We ran PBEsol on Ni1 Ta7 (Im-3m, no. 229) and found that its cell length a is 6.446 Å, its crystal density is 16.43 g/cm3 and its mean NN distance is 2.791 Å. We ran WC on Al1 O3 Sr1 (Pm-3m, no. 221) (on the lattice of SrFeO3) and found that its D(E) averaged from about 0.2 eV below to about 0.2 eV above EF is 0.781 states/eV per atom. We ran HSE06 on Cl1 F1 H4 Rb6 (C2/m, no. 12) (on the lattice of K6H4ClF) and found that its electron band mass is 0.54 m₀. When BaSrCaRuO6 (F-43m) is calculated with HSE12s (remark: not the ground state), the maximum atom-resolved spin moment is 1.685 μB. We ran PBEsol on Co1 S5 U2 (C2/c, no. 15) (+1.5% biaxial strain in the (001) plane) and found that its cell length a is 14.33 Å, its lattice constant b is 5.853 Å, its unit-cell parameter c is 6.829 Å, its crystal density is 8.127 g/cm3, its mean NN distance is 2.462 Å and its min. S–1NN distance is 2.361 Å. We ran r2SCAN on Sc8AlInBi2N4 (Imm2) (+2% biaxial strain in the (001) plane) and found that its longest center-to-vertex distance in the In coordination polyhedron is 3.387 Å and its perpendicular strain ε⊥ along the (001) normal is -1.234 %. When Mg2 Pb2 Se5 Sn1 (R3m, no. 160) is calculated with PBEsol, the ΔHf is -0.77 eV atom⁻¹. We ran SevenNet-l3i5 (machine-learned potential) on BaSr4Mg4 (I4/mmm) (remark: doubtful: it relaxed to a cell whose proportions differ from the given one's by over 8%) and found that its elastic constant C44 is 11.94 GPa and its Poisson's ratio (Voigt–Reuss–Hill average) is 0.326. We ran PBEsol on Rh1 Sn2 (Fm-3m, no. 225) and found that its ΔHf is -0.45 eV atom⁻¹. When LuGaF6 (R-3) is calculated with r2SCAN (remark: doubtful: two programs disagree under PBEsol), the mh* (harmonic average over directions) is 6.985 m₀ and the Poisson's ratio (Voigt–Reuss–Hill average) is 0.002. We ran PBEsol+SOC on KPuCO5 (P63/mmc) and found that its net magnetization is 0.35 μ_B/atom. We ran r2SCAN on Co2 Ru1 Ta1 (P4/mmm, no. 123) (+2.4% uniaxial strain along [100]) and found that its lowest ω_opt(Γ) (< 0 if imaginary) is 143.4 cm^-1. When Al5 Co2 Ir2 Ni1 (P-1, no. 2) is calculated with MACE-MPA-0 (machine-learned potential), the ΔHf is -0.74 eV atom⁻¹. When Hf6 In1 Pb1 Zn4 (I4/mmm, no. 139) (+1% biaxial strain in the (001) plane) is calculated with HSE06, the calculated VBM–CBM gap is 0.00 eV. We ran MGGAC on Pd2Co3In3 (P-62m) (on the lattice of Pd2Au3In3) and found that its electron spin polarization in an energy window around EF is -36.17 % and its maximum atom-resolved spin moment is 1.953 μB. We ran HSE06+BSE on La4 O8 Pt1 (Cmmm, no. 65) (at 3 GPa) (remark: doubtful) and found that its lowest direct exciton binding energy is 1.188 eV.